Simulation summary

one Ni atom adsorbed on two epitaxial Ni monolayers constrained to the in-plane lattice of their Ru(0001) substrate by transition-state theory on PBEsol (remark: not checked against measurements; it's partly embedded in the top layer; the added element's arrangement is assumed; the prefactor is assumed, and may be tenfold off) => single-path hopping rate in the most favorable direction at 25 °C 6.9e+07 s⁻¹, single-path hopping rate in the most favorable direction at 100 °C 8.6e+08 s⁻¹, single-path hopping rate in the most favorable direction at 250 °C 1.6e+10 s⁻¹, single-path hopping rate in the most favorable direction at 400 °C 9e+10 s⁻¹
Zr_1 on Nb(110) by transition-state theory on RPBE with r2SCAN+rVV10's prefactor (remark: the same calculation in r2SCAN+rVV10 missed its lab check on barriers; only a scale, as the barrier is under 3 kT) => single-path hopping rate in the most favorable direction at 400 °C 8.6e+10 s⁻¹
a single Ti adatom on θ-TaN(0001), with a full layer of NH in the places of the next N by transition-state theory on RPBE with rev-vdW-DF2's prefactor (remark: the same calculation in r2SCAN+rVV10 missed its lab check on barriers; it has partly or wholly broken a bond of the surface; an idealized termination) => single-path hopping rate in the most favorable direction at 25 °C 2.2e-14 s⁻¹, single-path hopping rate in the most favorable direction at 100 °C 4.9e-09 s⁻¹, single-path hopping rate in the most favorable direction at 250 °C 0.0062 s⁻¹, single-path hopping rate in the most favorable direction at 400 °C 15 s⁻¹
isolated O adatom on the bare GaN(10-10) surface by transition-state theory on PBEsol with r2SCAN+rVV10's prefactor (remark: the same calculation in r2SCAN+rVV10 missed its lab check on barriers; the program warned about an electronic state) => single-path hopping rate in the most favorable direction at 25 °C 7.2e-15 s⁻¹, single-path hopping rate in the most favorable direction at 100 °C 2.4e-09 s⁻¹, single-path hopping rate in the most favorable direction at 250 °C 0.0051 s⁻¹, single-path hopping rate in the most favorable direction at 400 °C 16 s⁻¹
single Co adatom on Zn-substituted Ta(110) (Zn in 1/4 of the top layer) by transition-state theory on r2SCAN+rVV10 (remark: not checked against measurements; functionals disagree on its spin; the added element's arrangement is assumed) => single-path hopping rate in the most favorable direction at 25 °C 0.036 s⁻¹, single-path hopping rate in the most favorable direction at 100 °C 26 s⁻¹, single-path hopping rate in the most favorable direction at 250 °C 46000 s⁻¹, single-path hopping rate in the most favorable direction at 400 °C 2.9e+06 s⁻¹
homoepitaxial Ag adatom on Ag(111) under 1.5% biaxial tensile strain by transition-state theory on r2SCAN+rVV10 (remark: not checked against measurements; only a scale, as the barrier is under 3 kT) => single-path hopping rate in the most favorable direction at 25 °C 1e+11 s⁻¹, single-path hopping rate in the most favorable direction at 100 °C 1.8e+11 s⁻¹, single-path hopping rate in the most favorable direction at 250 °C 3.2e+11 s⁻¹, single-path hopping rate in the most favorable direction at 400 °C 4.4e+11 s⁻¹
single Co adatom on Ag-substituted Cu(100) (Ag in 1/4 of the top layer) by transition-state theory on RPBE with r2SCAN+rVV10's prefactor (remark: not checked against measurements; the added element's arrangement is assumed) => single-path hopping rate in the most favorable direction at 25 °C 840 s⁻¹, single-path hopping rate in the most favorable direction at 100 °C 89000 s⁻¹, single-path hopping rate in the most favorable direction at 250 °C 1.8e+07 s⁻¹, single-path hopping rate in the most favorable direction at 400 °C 3.4e+08 s⁻¹
adsorbed Pt monomer on compressively strained Al(111) (1.5%, biaxial) by transition-state theory on r2SCAN+rVV10 (remark: not checked against measurements; only a scale, as the barrier is under 3 kT) => single-path hopping rate in the most favorable direction at 250 °C 2.6e+11 s⁻¹, single-path hopping rate in the most favorable direction at 400 °C 4.3e+11 s⁻¹